At the HSEsol level, a freestanding sheet of gallium telluride (two layers, parallel, Te over a hollow) (remark: doubtful) shows an electron affinity χ of 3.8 eV.
According to DFT-PBEsol, In2GaAlP4 in Cm has a unit-cell edge length a of 13.31 angstrom, a unit-cell edge length b of 4.007 angstrom, a cell length c of 6.932 angstrom, a calculated density of 4.106 g/cc, a mean nearest-neighbour (NN) spacing of 2.405 angstrom and an angle β between the conventional lattice vectors a and c of 100.0 deg.